Calculated properties

[r²SCAN+rVV10] SrRuGe (space group P4/nmm): states at the Fermi level per eV per atom of its element (Sr 4d) = 0.13, states at the Fermi level per eV per atom of its element (Ru 4d) = 0.29, states at the Fermi level per eV per atom of its element (Ge 4s) = 0.012, states at the Fermi level per eV per atom of its element (Ge 4p) = 0.21
[DFT (r2SCAN)] Zr5Ni2Ir (space group I4/mcm): states at the Fermi level per eV per atom of its element (Zr 4d) = 1.14, states at the Fermi level per eV per atom of its element (Ni 3d) = 0.71, states at the Fermi level per eV per atom of its element (Ir 5d) = 0.33
[r²SCAN+rVV10] La8Sb4AsSe3 (space group R-3m): states at the Fermi level per eV per atom of its element (Se 4p) = 0.052
[DFT (r2SCAN)] PdPt14Cu (space group Amm2): states at the Fermi level per eV per atom of its element (Pd 4d) = 1.38, states at the Fermi level per eV per atom of its element (Pt 5d) = 1.54, states at the Fermi level per eV per atom of its element (Cu 3d) = 0.33
[DFT (r2SCAN)] Ba4Au9In13 (space group P-6m2): states at the Fermi level per eV per atom of its element (Ba 5d) = 0.50, states at the Fermi level per eV per atom of its element (Au 5d) = 0.087, states at the Fermi level per eV per atom of its element (In 5s) = 0.078, states at the Fermi level per eV per atom of its element (In 5p) = 0.44
[DFT (r2SCAN)] YCoGe2 (space group Immm): states at the Fermi level per eV per atom of its element (Y 4d) = 0.32, states at the Fermi level per eV per atom of its element (Co 3d) = 0.62, states at the Fermi level per eV per atom of its element (Ge 4s) = 0.021, states at the Fermi level per eV per atom of its element (Ge 4p) = 0.15
[DFT (r2SCAN)] gersdorffite (nickel arsenic sulfide) (space group P213): states at the Fermi level per eV per atom of its element (Ni 3d) = 0.80, states at the Fermi level per eV per atom of its element (As 4s) = 0.088, states at the Fermi level per eV per atom of its element (As 4p) = 0.24, states at the Fermi level per eV per atom of its element (S 3p) = 0.31
[r²SCAN+rVV10] 1T-vanadium disulfide: states at the Fermi level per eV per atom of its element (V 3d) = 0.38, states at the Fermi level per eV per atom of its element (S 3p) = 0.030
[DFT (r2SCAN)] Hf2Ta2Al3 (space group P6/mmm): states at the Fermi level per eV per atom of its element (Hf 5d) = 0.65, states at the Fermi level per eV per atom of its element (Ta 5d) = 0.63, states at the Fermi level per eV per atom of its element (Al 3p) = 0.12
[DFT (r2SCAN)] Co3NiSb12 (space group R-3): states at the Fermi level per eV per atom of its element (Co 3d) = 0.52, states at the Fermi level per eV per atom of its element (Ni 3d) = 0.57, states at the Fermi level per eV per atom of its element (Sb 5s) = 0.053, states at the Fermi level per eV per atom of its element (Sb 5p) = 0.14
[DFT (r2SCAN)] Ca3Ni2Si4 (space group C2/m): states at the Fermi level per eV per atom of its element (Ca 3d) = 0.23, states at the Fermi level per eV per atom of its element (Ni 3d) = 0.39, states at the Fermi level per eV per atom of its element (Si 3p) = 0.29
[DFT (r2SCAN)] IrAlSi (space group Pmn21): states at the Fermi level per eV per atom of its element (Ir 5d) = 0.28, states at the Fermi level per eV per atom of its element (Al 3p) = 0.17, states at the Fermi level per eV per atom of its element (Si 3p) = 0.22
[r²SCAN+rVV10] CuPt-ordered In2SbAs (space group R3m): states at the Fermi level per eV per atom of its element (In 5s) = 0.00, states at the Fermi level per eV per atom of its element (In 5p) = 0.003, states at the Fermi level per eV per atom of its element (Sb 5s) = 0.00, states at the Fermi level per eV per atom of its element (Sb 5p) = 0.029, states at the Fermi level per eV per atom of its element (As 4s) = 0.00, states at the Fermi level per eV per atom of its element (As 4p) = 0.007
[DFT (r2SCAN)] Sr4NiAu (space group C2/c): states at the Fermi level per eV per atom of its element (Sr 4d) = 0.55, states at the Fermi level per eV per atom of its element (Ni 3d) = 0.29, states at the Fermi level per eV per atom of its element (Au 5d) = 0.030
[DFT (r2SCAN)] VRhPdCu (space group P4mm): states at the Fermi level per eV per atom of its element (V 3d) = 0.75, states at the Fermi level per eV per atom of its element (Rh 4d) = 0.20, states at the Fermi level per eV per atom of its element (Pd 4d) = 0.15, states at the Fermi level per eV per atom of its element (Cu 3d) = 0.053
[DFT (r2SCAN)] Mg2Zr3NiIr2Al (space group Amm2): states at the Fermi level per eV per atom of its element (Zr 4d) = 0.96, states at the Fermi level per eV per atom of its element (Ni 3d) = 0.43, states at the Fermi level per eV per atom of its element (Ir 5d) = 0.38, states at the Fermi level per eV per atom of its element (Al 3p) = 0.54